Calculated properties

When the decomposition of adsorbed CH$_3$ to adsorbed CH$_2$ and adsorbed H on silicon-terminated HfSi(210) (indexed with b < c < a) is calculated with rev-vdW-DF2, the C-H bond length in the transition state (breaking bond) is 1.71 Å, the abs(ν$_{imag}$) at the TS, rigid slab is 1067 cm^-1, the net charge on the adsorbate at the saddle point (Bader partitioning) is -1.10 e and the ΔE$_{ZPE}$‡ for the forward reaction is -0.16 eV.
When the decomposition of surface-bound C$_2$H$_4$ to surface-bound CH$_2$CH and H on Rh(111) with 4.0 coadsorbed CH per nm² (surface cell area 1.01 nm²) is calculated with rev-vdW-DF2, the C-H bond length in the transition state (breaking bond) is 1.61 Å, the abs(ν$_{imag}$) at the TS, rigid slab is 770 cm^-1, the net charge on the adsorbate at the saddle point (Bader partitioning) is -0.18 e and the ΔE$_{ZPE}$‡ for the forward reaction is -0.16 eV.
We ran rev-vdW-DF2 on splitting of chemisorbed CH$_3$C(CH)O into adsorbed CH$_3$C(C)O and a hydrogen adatom on Al-terminated RuAl(100) (remark: a much lower path may exist) and found that its C-H bond length in the transition state (breaking bond) is 1.71 Å, its abs(ν$_{imag}$) at the TS, rigid slab is 370 cm^-1, its net charge on the adsorbate at the saddle point (Bader partitioning) is -2.24 e and its ΔE$_{ZPE}$‡ for the forward reaction is -0.10 eV.
When the bond scission of adsorbed CH$_2$CC that gives CHCC* and H* on nickel (111) is calculated with rev-vdW-DF2, the C-H bond length in the transition state (breaking bond) is 1.66 Å, the abs(ν$_{imag}$) at the TS, rigid slab is 899 cm^-1, the net charge on the adsorbate at the saddle point (Bader partitioning) is -0.80 e and the ΔE$_{ZPE}$‡ for the forward reaction is -0.15 eV.
We ran rev-vdW-DF2 on H elimination from adsorbed cyclo[CH$_2$CH$_2$CH$_2$CH$_2$CH$_2$] to adsorbed cyclo[CH$_2$CH$_2$CH$_2$CH$_2$CH] plus adsorbed H on the Si-terminated NbSi$_2$(10$\bar{1}$2) surface and found that its C-H bond length in the transition state (breaking bond) is 1.85 Å, its abs(ν$_{imag}$) at the TS, rigid slab is 260 cm^-1, its net charge on the adsorbate at the saddle point (Bader partitioning) is -0.68 e and its ΔE$_{ZPE}$‡ for the forward reaction is -0.15 eV.
When splitting of chemisorbed CH$_3$CHCH$_2$ into adsorbed CH$_3$CHCH and a hydrogen adatom on Si-terminated CoSi$_2$(111) is calculated with rev-vdW-DF2 (remark: the saddle has no imaginary mode on a rigid slab), the C-H bond length in the transition state (breaking bond) is 2.02 Å, the net charge on the adsorbate at the saddle point (Bader partitioning) is -1.48 e and the ΔE$_{ZPE}$‡ for the forward reaction is -0.10 eV.
When the reaction Ru(C6H6)(chd)* + O* → Ru(cyclo[CH2CHCHCHCHCH])(C6H6)* + OH* on Ru(10-15) (chd: 1,3-cyclohexadiene) is calculated with rev-vdW-DF2, the C-H bond length in the transition state (breaking bond) is 1.50 Å, the H-O bond length in the transition state (forming bond) is 1.13 Å, the abs(ν$_{imag}$) at the TS, rigid slab is 1066 cm^-1, the net charge on the adsorbate at the saddle point (Bader partitioning) is -0.91 e and the ΔE$_{ZPE}$‡ for the forward reaction is -0.09 eV.
We ran rev-vdW-DF2 on the reaction CH3N(CH)CH2* → CH3N(CH)CH* + H* on Mo(110) and found that its C-H bond length in the transition state (breaking bond) is 1.52 Å, its abs(ν$_{imag}$) at the TS, rigid slab is 1036 cm^-1, its net charge on the adsorbate at the saddle point (Bader partitioning) is -1.17 e and its ΔE$_{ZPE}$‡ for the forward reaction is -0.14 eV.
When the reaction CH2NCH* → CH2NC* + H* on Si-terminated IrSi(011) (axes b < a < c) is calculated with rev-vdW-DF2, the C-H bond length in the transition state (breaking bond) is 1.49 Å, the abs(ν$_{imag}$) at the TS, rigid slab is 611 cm^-1, the net charge on the adsorbate at the saddle point (Bader partitioning) is -0.82 e and the ΔE$_{ZPE}$‡ for the forward reaction is -0.14 eV.
We ran rev-vdW-DF2 on the reaction CH3CH* → CH3C* + H* on Pt(111) and found that its C-H bond length in the transition state (breaking bond) is 1.29 Å, its abs(ν$_{imag}$) at the TS, rigid slab is 42 cm^-1, its net charge on the adsorbate at the saddle point (Bader partitioning) is -0.02 e and its ΔE$_{ZPE}$‡ for the forward reaction is -0.08 eV.
When *CH$_3$CCHC(CH$_3$)O → *CH$_3$CCHC(CH$_2$)O + *H on the Co/Si-terminated CoSi(100) facet is calculated with rev-vdW-DF2, the C-H bond length in the transition state (breaking bond) is 1.58 Å, the abs(ν$_{imag}$) at the TS, rigid slab is 827 cm^-1, the net charge on the adsorbate at the saddle point (Bader partitioning) is -1.80 e and the ΔE$_{ZPE}$‡ for the forward reaction is -0.12 eV.
When the bond scission of adsorbed CH$_3$CH$_2$CHC that gives CH$_3$CHCHC* and H* on tungsten (110) is calculated with rev-vdW-DF2, the C-H bond length in the transition state (breaking bond) is 1.51 Å, the abs(ν$_{imag}$) at the TS, rigid slab is 937 cm^-1, the net charge on the adsorbate at the saddle point (Bader partitioning) is -1.29 e and the ΔE$_{ZPE}$‡ for the forward reaction is -0.13 eV.
We ran rev-vdW-DF2 on the reaction HCHO* → HCO* + H* on Ru/Si-terminated CsCl-type RuSi(110) and found that its C-H bond length in the transition state (breaking bond) is 1.63 Å, its abs(ν$_{imag}$) at the TS, rigid slab is 615 cm^-1, its net charge on the adsorbate at the saddle point (Bader partitioning) is -1.01 e and its ΔE$_{ZPE}$‡ for the forward reaction is -0.14 eV.
When the CH$_2$ + O → CH + OH reaction with all species adsorbed on Ir(111) is calculated with rev-vdW-DF2, the C-H bond length in the transition state (breaking bond) is 1.25 Å, the H-O bond length in the transition state (forming bond) is 1.43 Å, the abs(ν$_{imag}$) at the TS, rigid slab is 1057 cm^-1, the net charge on the adsorbate at the saddle point (Bader partitioning) is -0.79 e and the ΔE$_{ZPE}$‡ for the forward reaction is -0.15 eV.
When the reaction CH* → C* + H* on Si/Ti-terminated C54-TiSi2(131) (axes a < b < c) is calculated with rev-vdW-DF2, the C-H bond length in the transition state (breaking bond) is 1.71 Å, the abs(ν$_{imag}$) at the TS, rigid slab is 1148 cm^-1, the net charge on the adsorbate at the saddle point (Bader partitioning) is -1.77 e and the ΔE$_{ZPE}$‡ for the forward reaction is -0.14 eV.
When H loss from C$_2$H$_5$* to give C$_2$H$_4$* and H* on the Si-terminated (10$\bar{1}$1) facet of hexagonal-phase MoSi$_2$ is calculated with rev-vdW-DF2 (remark: the surface itself rearranges), the C-H bond length in the transition state (breaking bond) is 1.71 Å, the abs(ν$_{imag}$) at the TS, rigid slab is 845 cm^-1, the net charge on the adsorbate at the saddle point (Bader partitioning) is -1.01 e and the ΔE$_{ZPE}$‡ for the forward reaction is -0.17 eV.